Within r2SCAN meta-GGA, an O atom (bonded to 1 In, 1 Ga and 1 Zn; 3.05 Å from the defect) at an O vacancy holding one H (charge +1; as H on metal; the missing O was bonded to 1 In and 2 Zn; nearest metals Zn at 1.9 Å, In at 2.1 Å, Zn at 2.4 Å, Zn at 3.0 Å and Zn at 3.0 Å) in amorphous In-Ga-Zn oxide (In:Ga:Zn = 1:3:6) (remark: not checked against measurements; a learned potential made the glass; without the cell's charged background, about 0.2 eV higher per unit of positive charge; with the core hole its sign may differ) is found to have an initial-state O 1s binding-energy shift (relative to its element's mean in the defect-free film) of 0.03 eV and an initial-state O 1s binding-energy shift (relative to the same atom without the defect) of 0.12 eV.